First-principles data

Within r²SCAN+rVV10, the reaction Si-O + HCl → Si-Cl + H-O of one molecule with one Si-O bond in amorphous Si2N2O (at one 1.63 Å bond picked for a low transition state and for a low product, with the attacked Si bonded to 3 O and 1 N, and the leaving O to 2 Si at an angle of 120° to the bond) (remark: not checked against measurements; a learned potential made the glass) is found to have an energy of the molecule beside the bond before it reacts (relative to the free gas and the empty glass) of -0.06 eV.
The P self-interstitial (P_i) in indium phosphide (charge +2, spin 1/2, about C3v symmetry, nucleus: In with 5 P at 2.50 to 2.91 Å, 2.91 Å from the atom with the most spin, mean of 3 alike) was studied in PBEsol on HSE06 geometries (remark: this charge is never the stable one; the isotropic part lacks core polarization), where its isotropic ¹¹⁵In hyperfine coupling a equals 89.5 MHz and its axial ¹¹⁵In hyperfine coupling b (A∥ = a + 2b) equals -0.52 MHz.
Substitutional Ni (Ni_Si) in silicon (ground-state structure at each charge state q) was studied in DD-r²SCAN (remark: the spin is unsure), where its relaxation volume (charge -1, Fermi level at the valence band top) equals -7.8 Å³, its relaxation volume (charge -1, Fermi level at the conduction band bottom) equals -5.0 Å³, its slope of the formation energy with tensile biaxial strain in the (001) plane (charge -1, Fermi level at the valence band top, minimum over orientations) equals -58 meV/%, its slope of the formation energy with tensile biaxial strain in the (001) plane (charge -1, Fermi level at the valence band top, maximum over orientations) equals 120 meV/%, its slope of the formation energy with tensile strain under uniaxial stress along [110] (charge -1, Fermi level at the valence band top, minimum over orientations) equals -69 meV/% and its slope of the formation energy with tensile strain under uniaxial stress along [110] (charge -1, Fermi level at the valence band top, maximum over orientations) equals 56 meV/%.
Within PBEsol ΔSCF on r²SCAN+rVV10 geometries, an O atom (bonded to O and 2 Hf of the surface) of adsorbed atomic O on hydroxylated monoclinic HfO2(-111) surface (2.3 terminal OH/nm², 2.3 bridging OH/nm²) (areal coverage of 0.76 per square nanometer) (remark: not checked against measurements; less sure, as electrons probably drifted into a level that the hole pulls down) is found to have a core-level O 1s binding-energy shift (relative to O bonded to 2 H in gaseous H2O) of -2.41 eV.
Within r²SCAN+rVV10, monoclinic (P21/c) ZrO2 with La on 3.12% of the cation sites and Ta on 3.12% of the cation sites (stress-free, one quasi-random Zr30LaTaO64 cell) is found to have a monoclinic angle of 98.9 degrees and a volume per cation site of 35.22 Å³.
Within RPBE//rev-vdW-DF2, *MoO2(C2H5)Br → *MoO2(C2H4)Br + *H over Mo(110) (remark: this method puts whole depositions too far uphill) is found to have a reaction energy (each species adsorbed separately) of -0.31 eV.
Within r²SCAN+rVV10, the Al/o-Hf0.5Zr0.5O2/Al stack in short circuit ((001)-oriented Pca2_1 film, (111)-oriented metal) (monodomain ordered-alloy ferroelectric 8 cation layers thick, fcc Al constrained to its in-plane lattice, abrupt interfaces, polarization with respect to Fm-3m fluorite) (remark: not checked against measurements) is found to have a mean out-of-plane polar cation-anion offset in the bulk of 0.29 Å.
Within RPBE, Si vacancy in NiSi2 (Fm-3m) (remark: the same calculation in r2SCAN missed its lab check on diffusion in compounds; which defect holds an off-stoichiometry is unsure) is found to have an activation energy of diffusion, formation plus migration (stoichiometric crystal at 300 °C) of 1.89 eV.
Within DFT (PBEsol), rutile-type TiO2 ((111) film strained 25% of the way to the lattice of RhO2, space group Imma, the ideal rutile cell's axes a ≤ b) (remark: the same calculation in r2SCAN+rVV10 missed its lab check; its symmetry isn't settled; r2SCAN+rVV10 missed a lab check of how strain shifts anatase's soft mode; undoped rutile TiO2 comes out much too soft) is found to have a soft-mode frequency along a of 86 cm-1, a soft-mode frequency along b of 86 cm-1, a soft-mode frequency along c of 68 cm-1, a soft-mode share of the ionic permittivity along a of 0.17, a soft-mode share of the ionic permittivity along b of 0.17 and a soft-mode share of the ionic permittivity along c of 0.51.
Within r²SCAN+rVV10, the reaction In (adatom) + Ga (top layer) → In (top layer) + Ga (adatom) (incorporation of an adatom) on clean GaAs(110) surface (surface cell area 1.35 nm²) (remark: not checked against measurements) is found to have an incorporation energy (negative if favourable) of 0.43 eV.
F-43m GaAs with [S_As] = 1.4×10²¹ cm⁻³ (6.25% of As sites) (neutral dopants on a regular lattice, r2SCAN cell of the dopant-free crystal) was studied in r2SCAN meta-GGA (remark: the same calculation in HSE06 missed its lab check), where its change from spin-orbit coupling in the optical effective mass (undoped host with as many electrons in rigid bands) equals 0.0 %.
Within r2SCAN meta-GGA, Se substituting for N at a prismatic stacking fault (PSF) on (11-20) in aluminum nitride (P63mc, no. 186) (1/2[1-101] translation, in the +1 charge state) (remark: not checked against measurements) is found to have a segregation energy (on the site nearest the fault plane, negative if bound) of -0.627 eV.
Within r2SCAN meta-GGA, Ni2AuSn4 (R-3m) (r2SCAN structure) is found to have a mean Fermi velocity of 8.92 ×10⁵ m/s.
Within HSE06 on r²SCAN geometries, an H atom (of a hydroxyl; nearest O at 1.055 and 1.41 Å; its O has Ga at 1.84 Å (which has 4 O), In at 2.13 Å (5 O)) at an O vacancy holding two H (charge +2; as one H on metal and a hydroxyl; the missing O was bonded to 3 In; nearest metals In at 2.0 Å, In at 2.1 Å, In at 2.3 Å, Zn at 3.1 Å and In at 3.2 Å) in am-InGaZnO4 (remark: such values missed their lab check, which had only other elements; a learned potential made the glass) is found to have a quadrupole coupling C_Q of ²H of 0.101 MHz and a field-gradient asymmetry η of 0.20.
Within RPBE//rev-vdW-DF2, *AlH2Br → *AlHBr + *H over W(110) is found to have an activation barrier from the adsorbed reactant of 0.03 eV and an energy of the transition state relative to the gas-phase reactant of -2.88 eV.
Within r2SCAN meta-GGA, As at the Si position (As_Si) in α-quartz silica (total magnetic moment 1 μB for q = 0 and 0 μB for q = -1) (remark: one charge is never the lowest (negative U); such values missed their lab check) is found to have a relaxation energy (charge 0, from the geometry of charge -1) of 1.48 eV, a Huang Rhys factor (charge 0, from the geometry of charge -1) of 40, an effective phonon energy (charge 0, along the 0/-1 configuration coordinate) of 31 meV, a relaxation energy (charge -1, from the geometry of charge 0) of 1.74 eV, a Huang Rhys factor (charge -1, from the geometry of charge 0) of 42 and an effective phonon energy (charge -1, along the 0/-1 configuration coordinate) of 35 meV.
The Mg interstitial (Mg_i) in cubic diamond (carbon) (defect charge of +2) was studied in HSE06 (partly with r²SCAN force constants) + T-matrix (remark: not checked against measurements; from a small supercell, whose images affect the defect strongly), where its resonant phonon-scattering frequency equals 11 THz.
AlN (wurtzite), Li content 8.33% and Ti content 16.7% of cation sites (0 GPa, Al36Ti8Li4N48 quasirandom supercell, single configuration) was studied in DFT (PBEsol) (remark: not checked against measurements), where its lattice constant a equals 3.165 Å and its lattice constant c equals 4.956 Å.
Within rev-vdW-DF2//r²SCAN+rVV10, the ligand transfer F* + CCl4 → Cl* + CFCl3, which hands Cl to a top Ga atom (originally bonded to 3 F and 2 O) on fluorinated β-Ga2O3 (010) surface with an F coverage of 11.6 nm⁻² (surface unit cell of 1.37 nm²) (remark: not checked against measurements; includes a rearrangement after desorption; the ligand ends on another atom; the surface is metastable, as it has a lower form) is found to have a desorption energy of the gaseous product of -0.09 eV.
the Zn-doped (10-12)[1-210] symmetric tilt GB in hcp Ru (areal solute density 1/0.69 nm⁻²) was studied in r2SCAN meta-GGA (remark: only its sign was checked against measurements), where its Rice-Wang change in the work of separation per solute atom (negative if embrittling) (solute at its most stable site on either fracture surface) equals -1.16 eV and its change in the work of separation per area (solute at its most stable site on either fracture surface) equals -0.27 J/m².
Within r2SCAN meta-GGA, N_O in amorphous In-Ga-Zn-O (In:Ga:Zn = 5:1:6) (defect charge 0, two Zn–N bonds of 1.89 and 1.92 Å and one In–N bond of 2.12 Å) (remark: a learned potential made the glass) is found to have a Bader charge of that N of -1.12 e.
Ruddlesden-Popper Sr4Ti3O10 with 2 La for Sr and 2 Al for Ti in 2 formula units (lowest arrangement found, stress-free, space group C2, the ideal Ruddlesden-Popper cell's axes a ≤ b, single domain at 0 K and fixed strain) was studied in r²SCAN+rVV10 with PBEsol's Born charges and ε∞ (remark: this method missed its lab check; functionals disagree on whether it's polar), where its permittivity between fields of ±1 MV/cm (along b) equals 49.2, its polarization induced by 1 MV/cm (along b) equals 4.27 μC/cm² and its energy density stored at 1 MV/cm (along b) equals 2.11 J/cm³.
Within transition-state theory on optB88-vdW//r²SCAN+rVV10 (no better than guessing on published processes), the initial uptake of HfCl4 after the inhibitor trimethoxy(propyl)silane (100 Pa; a full layer wherever it stays) on bare copper(111) versus amorphous HfO2, OH coverage 6.7 nm⁻² (p_precursor = 10 Pa) (remark: r2SCAN+rVV10 missed its lab check on sticking probabilities; first steps on ideal surfaces, not a film's selectivity; one patch of a glass that a learned potential made; the limits are for a further step that takes 1 s or no time; this approach missed its lab check on selectivity) is found to have a lower limit of log10 of the uptake rate on Cu(111) over that on HfO2 (150 °C) of -7.9 and a upper limit of log10 of the uptake rate on Cu(111) over that on HfO2 (150 °C) of 2.8.
Within r2SCAN meta-GGA, a Ga atom (bonded to 4 O; 3.63 Å from the defect) at an O vacancy holding two H (charge 0; as two H on metals; the missing O was bonded to 2 Ga and 2 Zn; nearest metals Zn at 1.8 Å, Ga at 2.0 Å, Ga at 2.1 Å, Zn at 2.3 Å and Ga at 3.3 Å) in amorphous Ga-Zn oxide (Ga:Zn = 5:1) (remark: such values missed their lab check; a learned potential made the glass; the sign means little, as η is near 1) is found to have a quadrupole coupling C_Q of ⁷¹Ga of -11.9 MHz and a field-gradient asymmetry η of 0.93.